First-principles data

HSE06 with spin–orbit coupling run on UO5Se in P21/m, electrons (remark: The electrons are so heavy that they may hop rather than move in bands, which the calculation assumes) finished: Seebeck coefficient (1e+18 cm⁻³ doping, 300 K) = -788 μV/K, Seebeck coefficient (1e+19 cm⁻³ doping, 300 K) = -590 μV/K, Seebeck coefficient (1e+20 cm⁻³ doping, 300 K) = -392 μV/K, Seebeck coefficient (1e+21 cm⁻³ doping, 300 K) = -191 μV/K
r²SCAN with spin–orbit coupling run on NaSbF6 in Fm-3m, electrons finished: Seebeck coefficient (1e+18 cm⁻³ doping, 300 K) = -477 μV/K, Seebeck coefficient (1e+19 cm⁻³ doping, 300 K) = -282 μV/K, Seebeck coefficient (1e+20 cm⁻³ doping, 300 K) = -112 μV/K, Seebeck coefficient (1e+21 cm⁻³ doping, 300 K) = -28 μV/K
r²SCAN with spin–orbit coupling run on Al2SiSe in I-42d, electrons finished: Seebeck coefficient (1e+18 cm⁻³ doping, 300 K) = -439 μV/K, Seebeck coefficient (1e+19 cm⁻³ doping, 300 K) = -249 μV/K, Seebeck coefficient (1e+20 cm⁻³ doping, 300 K) = -102 μV/K, Seebeck coefficient (1e+21 cm⁻³ doping, 300 K) = -28 μV/K
r²SCAN with spin–orbit coupling run on PbMgF6 in R-3, holes (remark: The holes are so heavy that they may hop rather than move in bands, which the calculation assumes) finished: Seebeck coefficient (1e+18 cm⁻³ doping, 300 K) = 846 μV/K, Seebeck coefficient (1e+19 cm⁻³ doping, 300 K) = 647 μV/K, Seebeck coefficient (1e+20 cm⁻³ doping, 300 K) = 449 μV/K, Seebeck coefficient (1e+21 cm⁻³ doping, 300 K) = 251 μV/K
HSE06 with spin–orbit coupling run on Na4B2O5 in C2/c, electrons finished: Seebeck coefficient (1e+18 cm⁻³ doping, 300 K) = -412 μV/K, Seebeck coefficient (1e+19 cm⁻³ doping, 300 K) = -220 μV/K, Seebeck coefficient (1e+20 cm⁻³ doping, 300 K) = -72 μV/K
r²SCAN with spin–orbit coupling run on cubic perovskite SrSiO3, holes finished: Seebeck coefficient (1e+18 cm⁻³ doping, 300 K) = 687 μV/K, Seebeck coefficient (1e+19 cm⁻³ doping, 300 K) = 490 μV/K, Seebeck coefficient (1e+20 cm⁻³ doping, 300 K) = 296 μV/K, Seebeck coefficient (1e+21 cm⁻³ doping, 300 K) = 129 μV/K
r²SCAN with spin–orbit coupling run on CrBa3O6 in Cmc21, electrons (remark: The undoped crystal's own electrons and holes change the coefficient by 10 μV/K or more up to 10¹⁹ per cm³ at 600 K and up to 10²⁰ at 900 K, and the second set's often at heavier doping and lower temperature too. Those values, of which some even have their sign reversed, hang on the gap, and on giving electrons and holes the same relaxation time. r2SCAN usually makes a gap too narrow. HSE06 gives these bands a gap of 1.86 eV; The electrons are so heavy that they may hop rather than move in bands, which the calculation assumes) finished: Seebeck coefficient (1e+18 cm⁻³ doping, 300 K) = -779 μV/K, Seebeck coefficient (1e+19 cm⁻³ doping, 300 K) = -580 μV/K, Seebeck coefficient (1e+20 cm⁻³ doping, 300 K) = -382 μV/K, Seebeck coefficient (1e+21 cm⁻³ doping, 300 K) = -186 μV/K
HSE06 with spin–orbit coupling run on HfBa6O8 in Fm-3m, holes finished: Seebeck coefficient (1e+18 cm⁻³ doping, 300 K) = 646 μV/K, Seebeck coefficient (1e+19 cm⁻³ doping, 300 K) = 450 μV/K, Seebeck coefficient (1e+20 cm⁻³ doping, 300 K) = 274 μV/K, Seebeck coefficient (1e+21 cm⁻³ doping, 300 K) = 134 μV/K
HSE06 with spin–orbit coupling run on AlMg2BiO6 in R3, holes finished: Seebeck coefficient (1e+18 cm⁻³ doping, 300 K) = 756 μV/K, Seebeck coefficient (1e+19 cm⁻³ doping, 300 K) = 558 μV/K, Seebeck coefficient (1e+20 cm⁻³ doping, 300 K) = 361 μV/K, Seebeck coefficient (1e+21 cm⁻³ doping, 300 K) = 177 μV/K
HSE06 with spin–orbit coupling run on LaSbF8 in P21/m, electrons finished: Seebeck coefficient (1e+18 cm⁻³ doping, 300 K) = -488 μV/K, Seebeck coefficient (1e+19 cm⁻³ doping, 300 K) = -292 μV/K, Seebeck coefficient (1e+20 cm⁻³ doping, 300 K) = -120 μV/K, Seebeck coefficient (1e+21 cm⁻³ doping, 300 K) = -31 μV/K
r²SCAN with spin–orbit coupling run on CrSr2O5 in C2/m, holes (remark: The undoped crystal's own electrons and holes change the coefficient by 10 μV/K or more up to 10¹⁹ per cm³ at 900 K, and the second set's often at heavier doping and lower temperature too. Those values hang on the gap, and on giving electrons and holes the same relaxation time. r2SCAN usually makes a gap too narrow. HSE06 gives these bands a gap of 2.13 eV) finished: Seebeck coefficient (1e+18 cm⁻³ doping, 300 K) = 701 μV/K, Seebeck coefficient (1e+19 cm⁻³ doping, 300 K) = 503 μV/K, Seebeck coefficient (1e+20 cm⁻³ doping, 300 K) = 306 μV/K, Seebeck coefficient (1e+21 cm⁻³ doping, 300 K) = 111 μV/K
HSE06 run on M'-type TaTbO4, electrons finished: Seebeck coefficient (1e+18 cm⁻³ doping, 300 K) = -620 μV/K, Seebeck coefficient (1e+19 cm⁻³ doping, 300 K) = -423 μV/K, Seebeck coefficient (1e+20 cm⁻³ doping, 300 K) = -231 μV/K, Seebeck coefficient (1e+21 cm⁻³ doping, 300 K) = -76 μV/K
HSE06 with spin–orbit coupling run on LiBaP in P63/mmc, electrons finished: Seebeck coefficient (1e+18 cm⁻³ doping, 300 K) = -531 μV/K, Seebeck coefficient (1e+19 cm⁻³ doping, 300 K) = -334 μV/K, Seebeck coefficient (1e+20 cm⁻³ doping, 300 K) = -154 μV/K, Seebeck coefficient (1e+21 cm⁻³ doping, 300 K) = -44 μV/K
r²SCAN with spin–orbit coupling run on alpha-Bi2Rh, electrons (remark: The undoped crystal's own electrons and holes change the coefficient by 10 μV/K or more up to 10²⁰ per cm³ at 300 K, up to 10²⁰ at 600 K and up to 10²¹ at 900 K, and the second set's often at heavier doping and lower temperature too. Those values, of which some even have their sign reversed, hang on the overlap, and on giving electrons and holes the same relaxation time. HSE06 gives these bands no gap) finished: Seebeck coefficient (1e+18 cm⁻³ doping, 300 K) = 18 μV/K, Seebeck coefficient (1e+19 cm⁻³ doping, 300 K) = 14 μV/K, Seebeck coefficient (1e+20 cm⁻³ doping, 300 K) = -20 μV/K, Seebeck coefficient (1e+21 cm⁻³ doping, 300 K) = -46 μV/K
r²SCAN with spin–orbit coupling run on TbCl2F in C2/c, electrons finished: Seebeck coefficient (1e+18 cm⁻³ doping, 300 K) = -669 μV/K, Seebeck coefficient (1e+19 cm⁻³ doping, 300 K) = -471 μV/K, Seebeck coefficient (1e+20 cm⁻³ doping, 300 K) = -277 μV/K, Seebeck coefficient (1e+21 cm⁻³ doping, 300 K) = -102 μV/K
r²SCAN with spin–orbit coupling run on YAg3Se3 in R-3, electrons finished: Seebeck coefficient (1e+18 cm⁻³ doping, 300 K) = -268 μV/K, Seebeck coefficient (1e+19 cm⁻³ doping, 300 K) = -104 μV/K, Seebeck coefficient (1e+20 cm⁻³ doping, 300 K) = -30 μV/K
r²SCAN with spin–orbit coupling run on ordered Mg0.2Cd0.8O in I-4, holes (remark: The undoped crystal's own electrons and holes change the coefficient by 10 μV/K or more up to 10¹⁸ per cm³ at 600 K and up to 10¹⁹ at 900 K, and the second set's often at heavier doping and lower temperature too. Those values, of which some even have their sign reversed, hang on the gap, and on giving electrons and holes the same relaxation time. r2SCAN usually makes a gap too narrow. HSE06 gives these bands a gap of 1.62 eV) finished: Seebeck coefficient (1e+18 cm⁻³ doping, 300 K) = 697 μV/K, Seebeck coefficient (1e+19 cm⁻³ doping, 300 K) = 500 μV/K, Seebeck coefficient (1e+20 cm⁻³ doping, 300 K) = 307 μV/K, Seebeck coefficient (1e+21 cm⁻³ doping, 300 K) = 138 μV/K
HSE06 with spin–orbit coupling run on L-Ta3LiO8, electrons finished: Seebeck coefficient (1e+18 cm⁻³ doping, 300 K) = -654 μV/K, Seebeck coefficient (1e+19 cm⁻³ doping, 300 K) = -456 μV/K, Seebeck coefficient (1e+20 cm⁻³ doping, 300 K) = -262 μV/K, Seebeck coefficient (1e+21 cm⁻³ doping, 300 K) = -96 μV/K
r²SCAN with spin–orbit coupling run on Bi4AgF13 in I-4, electrons (remark: The electrons are so heavy that they may hop rather than move in bands, which the calculation assumes) finished: Seebeck coefficient (1e+18 cm⁻³ doping, 300 K) = -755 μV/K, Seebeck coefficient (1e+19 cm⁻³ doping, 300 K) = -556 μV/K, Seebeck coefficient (1e+20 cm⁻³ doping, 300 K) = -358 μV/K, Seebeck coefficient (1e+21 cm⁻³ doping, 300 K) = -157 μV/K
r²SCAN with spin–orbit coupling run on Lu2CCl2 in R-3m, electrons (remark: The undoped crystal's own electrons and holes change the coefficient by 10 μV/K or more up to 10¹⁸ per cm³ at 900 K, and the second set's often at heavier doping and lower temperature too. Those values hang on the gap, and on giving electrons and holes the same relaxation time. r2SCAN usually makes a gap too narrow. HSE06 gives these bands a gap of 1.68 eV) finished: Seebeck coefficient (1e+18 cm⁻³ doping, 300 K) = -604 μV/K, Seebeck coefficient (1e+19 cm⁻³ doping, 300 K) = -406 μV/K, Seebeck coefficient (1e+20 cm⁻³ doping, 300 K) = -209 μV/K, Seebeck coefficient (1e+21 cm⁻³ doping, 300 K) = -44 μV/K
r²SCAN with spin–orbit coupling run on Ba2PdP2O8 in C2/m, electrons finished: Seebeck coefficient (1e+18 cm⁻³ doping, 300 K) = -724 μV/K, Seebeck coefficient (1e+19 cm⁻³ doping, 300 K) = -526 μV/K, Seebeck coefficient (1e+20 cm⁻³ doping, 300 K) = -326 μV/K, Seebeck coefficient (1e+21 cm⁻³ doping, 300 K) = -115 μV/K
HSE06 with spin–orbit coupling run on ordered GaAs0.25P0.75 in P-43m, electrons finished: Seebeck coefficient (1e+18 cm⁻³ doping, 300 K) = -348 μV/K, Seebeck coefficient (1e+19 cm⁻³ doping, 300 K) = -167 μV/K, Seebeck coefficient (1e+20 cm⁻³ doping, 300 K) = -68 μV/K, Seebeck coefficient (1e+21 cm⁻³ doping, 300 K) = -60 μV/K
r²SCAN with spin–orbit coupling run on InZnAsTe in R3m, electrons (remark: The undoped crystal's own electrons and holes change the coefficient by 10 μV/K or more up to 10¹⁸ per cm³ at 900 K, and the second set's often at heavier doping and lower temperature too. Those values hang on the gap, and on giving electrons and holes the same relaxation time. r2SCAN usually makes a gap too narrow. HSE06 gives these bands a gap of 0.81 eV) finished: Seebeck coefficient (1e+18 cm⁻³ doping, 300 K) = -143 μV/K, Seebeck coefficient (1e+19 cm⁻³ doping, 300 K) = -46 μV/K
r²SCAN with spin–orbit coupling run on BiCuP2Se6 in R-3, holes (remark: The undoped crystal's own electrons and holes change the coefficient by 10 μV/K or more up to 10¹⁸ per cm³ at 900 K, and the second set's often at heavier doping and lower temperature too. Those values hang on the gap, and on giving electrons and holes the same relaxation time. r2SCAN usually makes a gap too narrow. HSE06 gives these bands a gap of 1.61 eV) finished: Seebeck coefficient (1e+18 cm⁻³ doping, 300 K) = 639 μV/K, Seebeck coefficient (1e+19 cm⁻³ doping, 300 K) = 440 μV/K, Seebeck coefficient (1e+20 cm⁻³ doping, 300 K) = 242 μV/K, Seebeck coefficient (1e+21 cm⁻³ doping, 300 K) = 52 μV/K
HSE06 with spin–orbit coupling run on ordered AgSn0.5Si0.5S2 in Pmn21, holes finished: Seebeck coefficient (1e+18 cm⁻³ doping, 300 K) = 593 μV/K, Seebeck coefficient (1e+19 cm⁻³ doping, 300 K) = 395 μV/K, Seebeck coefficient (1e+20 cm⁻³ doping, 300 K) = 203 μV/K, Seebeck coefficient (1e+21 cm⁻³ doping, 300 K) = 49 μV/K
r²SCAN with spin–orbit coupling run on Bi4GeSe7 in P-3m1, electrons (remark: The undoped crystal's own electrons and holes change the coefficient by 10 μV/K or more up to 10¹⁸ per cm³ at 300 K, up to 10¹⁹ at 600 K and up to 10¹⁹ at 900 K, and the second set's often at heavier doping and lower temperature too. Those values hang on the gap, and on giving electrons and holes the same relaxation time. r2SCAN usually makes a gap too narrow. HSE06 gives these bands a gap of 0.23 eV) finished: Seebeck coefficient (1e+18 cm⁻³ doping, 300 K) = -245 μV/K, Seebeck coefficient (1e+19 cm⁻³ doping, 300 K) = -115 μV/K, Seebeck coefficient (1e+20 cm⁻³ doping, 300 K) = -40 μV/K
r²SCAN with spin–orbit coupling run on Cu2GeSe3 in Cc, holes (remark: The undoped crystal's own electrons and holes change the coefficient by 10 μV/K or more up to 10¹⁹ per cm³ at 300 K, up to 10²⁰ at 600 K and up to 10²⁰ at 900 K, and the second set's often at heavier doping and lower temperature too. Those values, of which some even have their sign reversed, hang on the gap, and on giving electrons and holes the same relaxation time. r2SCAN usually makes a gap too narrow. HSE06 gives these bands a gap of 0.42 eV) finished: Seebeck coefficient (1e+18 cm⁻³ doping, 300 K) = -5 μV/K, Seebeck coefficient (1e+19 cm⁻³ doping, 300 K) = 205 μV/K, Seebeck coefficient (1e+20 cm⁻³ doping, 300 K) = 140 μV/K, Seebeck coefficient (1e+21 cm⁻³ doping, 300 K) = 56 μV/K
r²SCAN with spin–orbit coupling run on Rb2SrSe2O8 in R-3m, holes (remark: The holes are so heavy that they may hop rather than move in bands, which the calculation assumes) finished: Seebeck coefficient (1e+18 cm⁻³ doping, 300 K) = 785 μV/K, Seebeck coefficient (1e+19 cm⁻³ doping, 300 K) = 587 μV/K, Seebeck coefficient (1e+20 cm⁻³ doping, 300 K) = 390 μV/K, Seebeck coefficient (1e+21 cm⁻³ doping, 300 K) = 206 μV/K
r²SCAN with spin–orbit coupling run on BiScTeO6 in P-31c, holes finished: Seebeck coefficient (1e+18 cm⁻³ doping, 300 K) = 430 μV/K, Seebeck coefficient (1e+19 cm⁻³ doping, 300 K) = 237 μV/K, Seebeck coefficient (1e+20 cm⁻³ doping, 300 K) = 82 μV/K, Seebeck coefficient (1e+21 cm⁻³ doping, 300 K) = 48 μV/K
r²SCAN with spin–orbit coupling run on CdP4 in P21/c, holes (remark: The undoped crystal's own electrons and holes change the coefficient by 10 μV/K or more up to 10¹⁹ per cm³ at 900 K, and the second set's often at heavier doping and lower temperature too. Those values hang on the gap, and on giving electrons and holes the same relaxation time. r2SCAN usually makes a gap too narrow. HSE06 gives these bands a gap of 1.03 eV) finished: Seebeck coefficient (1e+18 cm⁻³ doping, 300 K) = 342 μV/K, Seebeck coefficient (1e+19 cm⁻³ doping, 300 K) = 164 μV/K, Seebeck coefficient (1e+20 cm⁻³ doping, 300 K) = 95 μV/K, Seebeck coefficient (1e+21 cm⁻³ doping, 300 K) = 37 μV/K
r²SCAN with spin–orbit coupling run on AgTeSe3 in C2/m, electrons (remark: The undoped crystal's own electrons and holes change the coefficient by 10 μV/K or more up to 10²⁰ per cm³ at 300 K, up to 10²⁰ at 600 K and up to 10²⁰ at 900 K, and the second set's often at heavier doping and lower temperature too. Those values hang on the overlap, and on giving electrons and holes the same relaxation time. r2SCAN can close a real gap. HSE06 gives these bands a gap of 0.16 eV) finished: Seebeck coefficient (1e+18 cm⁻³ doping, 300 K) = -17 μV/K, Seebeck coefficient (1e+19 cm⁻³ doping, 300 K) = -24 μV/K, Seebeck coefficient (1e+20 cm⁻³ doping, 300 K) = -68 μV/K, Seebeck coefficient (1e+21 cm⁻³ doping, 300 K) = -20 μV/K
r²SCAN with spin–orbit coupling run on half-Heusler BiPdNd, electrons (remark: The undoped crystal's own electrons and holes change the coefficient by 10 μV/K or more up to 10¹⁹ per cm³ at 300 K, up to 10²⁰ at 600 K and up to 10²⁰ at 900 K, and the second set's often at heavier doping and lower temperature too. Those values hang on the gap, and on giving electrons and holes the same relaxation time. In the DFT code and without spin-orbit coupling, HSE06 gives these bands a gap of 0.35 eV) finished: Seebeck coefficient (1e+18 cm⁻³ doping, 300 K) = -19 μV/K, Seebeck coefficient (1e+19 cm⁻³ doping, 300 K) = -303 μV/K, Seebeck coefficient (1e+20 cm⁻³ doping, 300 K) = -198 μV/K, Seebeck coefficient (1e+21 cm⁻³ doping, 300 K) = -49 μV/K